| formula | symmetry | method | result |
|---|---|---|---|
| NaAlTeS | Cc | r2SCAN+rVV10 | energy above hull 14 meV/atom; cohesive energy 3.72 eV/atom; density 3.23 g/cm³; formation energy with spin-orbit coupling -1.097 eV/atom |
| AsP3 | Pm | r2SCAN+rVV10 | energy above hull 40 meV/atom; cohesive energy 3.38 eV/atom; density 3.29 g/cm³ |
| Sc2TeS2 | Immm | r2SCAN+rVV10 | energy above hull 25 meV/atom; cohesive energy 5.35 eV/atom; density 3.77 g/cm³; formation energy with spin-orbit coupling -1.929 eV/atom |
| Cu2FeInSe4 | I-42m | DFT (r2SCAN) | energy above hull 32 meV/atom; cohesive energy 3.56 eV/atom; density 5.57 g/cm³ |